Task: estimate the HSE result for a vacancy–lanthanum defect pair (V_O–La_Zr) in zirconium orthosilicate (I41/amd) (charge -2, spin 1/2, about Cs symmetry, nucleus: Si with 3 O at 1.69 to 1.72 Å, 3.03 Å from the atom with the most spin) (remark: the isotropic part lacks core polarization).
Answer: isotropic part of the ²⁹Si hyperfine tensor -123 MHz and b(²⁹Si) (A∥ = a + 2b) -9.14 MHz

Task: estimate the ωB97M-V/C-PCM//B3LYP-D4 result for the aqueous cleavage of the Ge-H bond of Ge(GeH3)3-H (a cluster model of germanium) by OH⁻ with N(CH3)4⁺ (3 further explicit waters, etchant at 1 mol/L, its parts already together, direct path with no adduct) (remark: this method missed its lab check).
Answer: Gibbs free energy of the reactant complex relative to the separated reactants at 25 °C 36.0 kJ/mol, ΔG of the intermediate vs. separated reactants (bond broken, new group bound to the center, 25 °C) 110.9 kJ/mol, ΔG‡(TS2, H transfer) measured from the separated reactants at 25 °C 112.0 kJ/mol and product-complex free energy at 25 °C, referenced to the free reactants 16.7 kJ/mol

Q: What does r²SCAN give for Pd2Al3 (P-3m1) (D513 structure, in tension along [2-1-10], other stresses relaxed) (remark: past the first instability in r2SCAN)?
A: The separation of the palladium–aluminum neighbours most extended by the load at 15% applied tensile strain is 2.809 Å, the separation of the palladium–aluminum neighbours most extended by the load at 17.5% applied tensile strain is 2.853 Å, the separation of the palladium–aluminum neighbours most extended by the load at 20% applied tensile strain is 2.897 Å, the separation of the palladium–aluminum neighbours most extended by the load at 22.5% applied tensile strain is 2.942 Å, the separation of the palladium–aluminum neighbours most extended by the load at 25% applied tensile strain is 2.988 Å and the separation of the palladium–aluminum neighbours most extended by the load at 27.5% applied tensile strain is 3.033 Å.

Task: estimate the LAK on r2SCAN geometries result for a Ga atom (bonded to 4 O; 3.75 Å from the defect) at an O vacancy (charge 0; the missing O was bonded to 2 In and 1 Ga; nearest metals Ga at 1.4 Å, In at 2.1 Å, In at 2.5 Å, Ga at 2.9 Å and Ga at 3.3 Å) in amorphous In-Ga oxide (In:Ga = 1:2) (remark: such values missed their lab check; a learned potential made the glass; the sign means little, as η is near 1).
Answer: C_Q (e²qQ/h) of ⁷¹Ga 15.3 MHz

Task: estimate the GGA-PBEsol result for the band of the antisymmetric Ge-H stretch of GeH2 bonded to Ge (mixed with the antisymmetric Ge-H stretch of GeH2 bonded to two Ge; one mode per cell) at the reacting site after the step Ge2H6(g) → Ge2H5* + H* (at the two atoms of one dimer (bare Ge and bare Ge)) on pristine Si(001)(2×1) (2.4 nm² cell) (remark: the product may have lower forms).
Answer: wave number (harmonic) 2072 cm-1

Q: What does HSE give for a silicon vacancy near the interface between SiO2 and Si0.75Ge0.25(001) strained to the Si lattice (7.8 Å into the Si0.75Ge0.25 from interface 1, at a site bonded to 1 Ge + 3 Si) (remark: one site in one model; one charge is only metastable; this method missed its lab check)?
A: The ε(+2/+1) − E_VBM, Si0.75Ge0.25 is -0.39 eV, the trap depth below the Si0.75Ge0.25 conduction band edge, +2/+1 transition is 1.31 eV, the Fermi level above the amorphous SiO2 VBM at which charge states +2 and +1 have equal formation energy is 3.32 eV, the E_c − E(+2/+1), amorphous SiO2 is 4.15 eV, the ε(+1/0) − E_VBM, Si0.75Ge0.25 is -0.16 eV and the trap depth below the Si0.75Ge0.25 conduction band edge, +1/0 transition is 1.07 eV.

Q: What does PBEsol on rescaled r2SCAN geometries give for bromine interstitial migration in molybdenum mononitride (Pnma) (at rest Br takes a site of N and pushes that atom out) (remark: not checked against measurements; the small cell strains the interstitial, raising its energy; the small cell strains the saddle, raising its energy; the barrier along one axis is at rougher settings; one hop wasn't confirmed by a DFT saddle, so a barrier may be higher; a lower path may have been missed)?
A: The E_m along [010] (no ZPE) is 4.98 eV and the activation energy for migration parallel to [010] including r2SCAN zero-point energy is 4.96 eV.

Task: estimate the GGA-PBEsol result for wurtzite GaN alloyed with Zn and Zr at 8.33% and 8.33% of the cation sites, respectively ((0001) film at +2% biaxial strain, one quasi-random Ga40Zn4Zr4N48 cell) (remark: the same calculation in r2SCAN+rVV10 missed its lab check).
Answer: in-plane optical dielectric constant (perpendicular to c) 6.46 and ε_∞ parallel to c 6.62

Task: estimate the r2SCAN+rVV10 result for the reaction 1/2 F2(g) → F(surface) on bare HfN(100) following fluorine adsorption, 2.5 × 10¹⁴ cm⁻² F added (0.81 nm² cell) (remark: not checked against measurements).
Answer: mean ΔE_rxn from zero up to this coverage -5.53 eV and mean energy change of the reaction on going from 1.2 nm⁻² to this coverage -5.49 eV

Q: What does r2SCAN+rVV10 give for the etch step SF6(g) → 2 F (each on 1 In) + SF4 (near the surface, with no covalent bond to it) (SF6 breaking its S-F bond) on bare InP(110) (1.47 nm² cell) (remark: its electronic state is in doubt)?
A: The reaction ZPE change, ΔZPE_rxn (product minus separated reactants) is -0.16 eV.

Q: What does r2SCAN ΔSCF on r2SCAN+rVV10 geometries give for an O atom (bonded to C, and to Si and Ti of the surface; one of 2 alike) of intact adsorbed Mo(CO)6 on bare C54-TiSi2(001) (coverage 0.64 per nm²) (remark: not checked against measurements; the thin slab distorts; the surface is metastable, as it has a lower form; at best metastable, as a reacted form is lower)?
A: The O 1s XPS chemical shift (work function of the adsorbate-free surface added) from O bound to C in gas-phase molybdenum hexacarbonyl is -4.33 eV, the initial-state part of the O 1s shift (relative to O bonded to C in gaseous hexacarbonylmolybdenum, after adding the adsorbate-free surface's work function) is -1.58 eV and the final-state (screening) part of the O 1s shift (relative to O bonded to C in gaseous hexacarbonylmolybdenum, after adding the adsorbate-free surface's work function) is -2.75 eV.

Task: estimate the r²SCAN result for an O atom (bonded to 4 Zn at 1.93 to 2.08 Å) in amorphous Ga-Zn oxide (Ga:Zn = 1:5) (defect-free, quenched sample 7) (remark: such values missed their lab check; a learned potential made the glass).
Answer: ¹⁷O QCC (C_Q) 3.97 MHz and quadrupole asymmetry parameter η 0.65

Task: estimate the RPBE//r2SCAN+rVV10 result for the reaction HBr(g) → HBr(surface, split or whole) on initially bare rutile GeO2(110), after adsorbing 8.4 HBr per nm² (1.07 nm² cell) (remark: not checked against measurements; a rebuilt layer, which a real surface needn't reach; sensitive to the slab's thickness).
Answer: mean ΔE_rxn from zero up to this coverage -0.45 eV and mean energy change of the reaction on going from 5.6 nm⁻² to this coverage -0.82 eV

Q: What does detailed balance with unit sticking on rev-vdW-DF2 give for AlH3 at Al-terminated ZrAl3(110) (D0₂₃ phase) (remark: this method missed its lab check on binding energies)?
A: The log10 of the desorption rate constant in s⁻¹ at 200 °C is -5.9, the log10 of the desorption rate constant in s⁻¹ at 300 °C is -2.0 and the log10 of the desorption rate constant in s⁻¹ at 400 °C is 0.7.

Q: What does r²SCAN give for an O atom (bonded to 1 In and 3 Ga; to 3 Ga without the defect; 3.34 Å from the defect) at an O vacancy with one H 3.3 Å away (charge -1; as H on metal; the missing O was bonded to 1 In and 2 Ga; the metals nearest to the vacant site are In at 1.5 Å, Ga at 1.7 Å, Ga at 2.7 Å, Ga at 3.5 Å and In at 3.7 Å) in amorphous oxide of In and Ga in the atomic ratio 1:1 (remark: such values missed their lab check; a learned potential made the glass; metals trap two of the electrons, and in HSE06 such forms are almost never as stable as charge +1)?
A: The ¹⁷O QCC (C_Q) is 2.09 MHz and the quadrupole asymmetry parameter η is 0.56.

Task: estimate the r²SCAN result for an O atom (bonded to 1 In and 3 Zn; 3.78 Å from the defect) at an O vacancy (charge +2; the missing O was bonded to 2 In, 1 Ga and 1 Zn; nearest metals Ga at 1.6 Å, Zn at 1.9 Å, In at 2.5 Å, In at 2.7 Å and In at 3.3 Å) in amorphous In-Ga-Zn oxide (In:Ga:Zn = 2:1:2) (remark: not checked against measurements; a learned potential made the glass; includes a lasting rearrangement of the glass; without the cell's charged background, about 0.2 eV higher per unit of positive charge; with the core hole its sign may differ).
Answer: initial-state chemical shift of the O 1s binding energy from its mean in the defect-free film -0.03 eV and initial-state ΔBE(O 1s) vs. the same atom without the defect 0.23 eV